DFT results

We ran DFT (r2SCAN) on Pd5AgGa3 (P63/mcm) and found that its worst-axis ρ<sub>0λ</sub> is 14.6 ×10⁻¹⁶ Ω m².